First-principles data

Task: estimate the r²SCAN result for La2RhGe6 (space group P-3m1, trigonal).
Answer: per-atom electron population of the occupied Ge(4s) states 1.4, mean energy of the filled germanium 4s states measured from the Fermi level -8.50 eV, per-atom electron population of the occupied Ge(4p) states 2.5 and mean energy of the filled germanium 4p states measured from the Fermi level -3.27 eV

Q: What does r²SCAN give for RbNpN2 (space group C2/m)?
A: The abs(m_spin) on Np (SOC) is 1.58 Bohr magnetons and the net spin magnetisation including spin-orbit coupling is 1.89 μB per formula unit.